Q: What does DFT (PBEsol) give for tetragonal Be12C10Mg2Ta3 in P4/mmm, #123?
A: The net magnetic moment μ is 0.00 μB/atom.